DFT results

Compound & Case & Functional & Remark & Si 2p core-level shift (CLS) referenced to the same atom in the defect-free cell [eV] \\
\hline
4H-SiC(1-100) with an overlayer of SiO2 & Si atom (bonded to 1 H at 1.74 Å and 4 C at 1.89 to 1.95 Å; bonded to the added H; 4.7 Å into the 4H-SiC from the interface) at interstitial H (charge -1; 5.5 Å into the 4H-SiC from the interface) in a stack & r2SCAN ΔSCF on HSE06 geometries & atoms' shifts narrowly missed their lab check; one small model of the interface; the frozen core made Si's shifts 12% too large in test molecules & -0.63 \\